## reaction Ni(acac)* → Ni* + acac* on Al-terminated NiAl(100), acac: acetylacetonate
r2SCAN+rVV10//rev-vdW-DF2 results
remark: the same calculation in rev-vdW-DF2 missed its lab check; the saddle is mainly another motion than the bond's breaking
activation energy from the adsorbed reactant: 0.27 eV